Simulation summary

compound	system	functional	remark	result
InGaZnO4 (amorphous, quench rate = 270 K/ps)	13 O atoms (those within 4 Å of the defect) at an O vacancy holding one H (charge +1; as H on metal; the missing O was bonded to 1 In, 1 Ga and 1 Zn; nearest metals Ga at 2.0 Å, In at 2.1 Å, Zn at 2.7 Å, In at 3.1 Å and Ga at 3.4 Å)	r²SCAN	not checked against measurements; a learned potential made the glass; without the cell's charged background, about 0.2 eV higher per unit of positive charge	average initial-state O 1s core-level binding energy shift relative to the same atoms in the defect-free structure 0.14 eV
amorphous oxide with a metal composition of In:Ga:Zn = 1:1:4	12 O atoms (those within 4 Å of the defect) at an O vacancy holding one H (charge +1; as H on metal; the missing O was bonded to 1 Ga and 2 Zn; nearest metals Ga at 1.7 Å, Zn at 1.9 Å, Zn at 2.9 Å, Ga at 3.4 Å and Zn at 3.4 Å)	r²SCAN	not checked against measurements; a learned potential made the glass; without the cell's charged background, about 0.2 eV higher per unit of positive charge	average initial-state O 1s core-level binding energy shift relative to the same atoms in the defect-free structure 0.10 eV
amorphous In-Ga-Zn oxide (In:Ga:Zn = 10:1:1)	105 O atoms, defect-free, quenched sample 1	r²SCAN	not checked against measurements; a learned potential made the glass	mean initial-state ΔE_B(O 1s) for the 9 sites with 2 In + 1 Ga coordination (zero at the mean of all O sites) 0.01 eV; initial-state O 1s core-level shift (CLS) averaged over the 4 sites bonded to 2 In, 1 Ga and 1 Zn and referenced to the mean binding energy of all O sites 0.08 eV; mean initial-state ΔE_B(O 1s) for the 4 sites with 2 In + 1 Zn coordination (zero at the mean of all O sites) -0.22 eV; mean initial-state O 1s BE shift of the 24 atoms with 3 In nearest neighbors (vs. the overall O mean) -0.21 eV; mean initial-state ΔE_B(O 1s) for the 10 sites with 3 In + 1 Ga coordination (zero at the mean of all O sites) 0.35 eV; mean initial-state ΔE_B(O 1s) for the 16 sites with 3 In + 1 Zn coordination (zero at the mean of all O sites) 0.05 eV
amorphous InGa3Zn2O8 with an amorphous HfO2 overlayer	model's 4 O atoms bonded to three Hf and one Zn in the amorphous HfO2 in a stack	PBEsol on HSE06 geometries	atoms' shifts narrowly missed their lab check; one small model of the interface; includes this model's interface dipole	site-averaged O 1s XPS binding energy shift from the mean peak position inside the amorphous InGa3Zn2O8 (initial-state approximation) -0.50 eV; min ΔE_B(O 1s, initial state) relative to the amorphous InGa3Zn2O8 interior mean -0.59 eV; upper end of the range of initial-state O 1s binding-energy shifts from the average line inside the a-InGa3Zn2O8 -0.36 eV
amorphous oxide with a metal composition of In:Ga:Zn = 1:2:1	99 O atoms, defect-free quenched configuration #2	r²SCAN	not checked against measurements; a learned potential made the glass	mean initial-state ΔE_B(O 1s) for the 16 sites with 1 In + 2 Ga coordination (zero at the mean of all O sites) 0.11 eV; mean initial-state ΔE_B(O 1s) for the 3 sites with 1 In + 3 Ga coordination (zero at the mean of all O sites) -0.12 eV; initial-state O 1s core-level shift (CLS) averaged over the 11 sites bonded to 1 In, 1 Ga and 1 Zn and referenced to the mean binding energy of all O sites -0.32 eV; initial-state O 1s core-level shift (CLS) averaged over the 9 sites bonded to 1 In, 1 Ga and 2 Zn and referenced to the mean binding energy of all O sites -0.06 eV
amorphous InZnO_x (In/Zn = 1/1)	11 O atoms (those within 4 Å of the defect) at interstitial H (charge -1; as H on metal; nearest metals In at 1.7 Å, In at 1.9 Å, In at 2.7 Å, In at 2.8 Å and In at 3.4 Å)	r²SCAN	not checked against measurements; a learned potential made the glass; usually not the lowest form at this charge; without the cell's charged background, about 0.2 eV higher per unit of positive charge	average initial-state O 1s core-level binding energy shift relative to the same atoms in the defect-free structure 0.03 eV
amorphous oxide with a metal composition of In:Ga:Zn = 3:1:1	12 O atoms (those within 4 Å of the defect) at an O vacancy (charge +2; the missing O was bonded to 1 In and 2 Ga; nearest metals Ga at 2.0 Å, In at 2.1 Å, Ga at 2.3 Å, Zn at 2.7 Å and In at 3.4 Å)	r²SCAN	not checked against measurements; a learned potential made the glass; without the cell's charged background, about 0.2 eV higher per unit of positive charge	average initial-state O 1s core-level binding energy shift relative to the same atoms in the defect-free structure 0.17 eV
amorphous oxide with a metal composition of In:Ga:Zn = 4:1:1	11 non-hydroxyl O atoms (those within 4 Å of the defect) at interstitial H (charge +1; as a hydroxyl; nearest metals Ga at 2.4 Å, In at 2.7 Å, In at 2.7 Å, Ga at 2.9 Å and Ga at 3.1 Å)	r²SCAN	not checked against measurements; a learned potential made the glass; without the cell's charged background, about 0.2 eV higher per unit of positive charge	average initial-state O 1s core-level binding energy shift relative to the same atoms in the defect-free structure 0.13 eV
amorphous In-Zn oxide (In:Zn = 1:3)	12 non-hydroxyl O atoms (those within 4 Å of the defect) at interstitial H (charge +1; as a hydroxyl; nearest metals Zn at 2.3 Å, In at 2.7 Å, Zn at 2.7 Å, Zn at 2.8 Å and In at 2.8 Å)	r²SCAN	not checked against measurements; a learned potential made the glass; without the cell's charged background, about 0.2 eV higher per unit of positive charge	average initial-state O 1s core-level binding energy shift relative to the same atoms in the defect-free structure 0.12 eV
amorphous In-Ga-Zn oxide (In:Ga:Zn = 1:1:2)	9 non-hydroxyl O atoms (those within 4 Å of the defect) at interstitial H (charge +1; as a hydroxyl; nearest metals Zn at 2.2 Å, Zn at 2.5 Å, Zn at 2.5 Å, In at 2.7 Å and Zn at 3.1 Å)	r²SCAN	not checked against measurements; a learned potential made the glass; without the cell's charged background, about 0.2 eV higher per unit of positive charge	average initial-state O 1s core-level binding energy shift relative to the same atoms in the defect-free structure 0.09 eV
amorphous SiO2 on rutile SnO2(101)	model's 63 O atoms bonded to two Si in the amorphous SiO2 in a stack	PBEsol on HSE06 geometries	atoms' shifts narrowly missed their lab check; one small model of the interface; includes this model's interface dipole	mean initial-state O 1s binding-energy shift (relative to the mean line inside the rutile SnO2) -0.61 eV; lowest initial-state O 1s binding-energy shift (relative to the mean line inside the rutile SnO2) -1.18 eV; highest initial-state O 1s binding-energy shift (relative to the mean line inside the rutile SnO2) 0.07 eV
amorphous In-Ga-Zn oxide (In:Ga:Zn = 1:3:2)	13 non-hydroxyl O atoms (those within 4 Å of the defect) at interstitial H (charge -1; as a hydroxyl; nearest metals Ga at 2.4 Å, Ga at 2.5 Å, Ga at 2.5 Å, Ga at 2.7 Å and In at 3.3 Å)	r²SCAN	not checked against measurements; a learned potential made the glass; it may ionize in a larger cell; metals trap two of the electrons, and in HSE06 such forms are almost never as stable as charge +1; without the cell's charged background, about 0.2 eV higher per unit of positive charge	average initial-state O 1s core-level binding energy shift relative to the same atoms in the defect-free structure 0.06 eV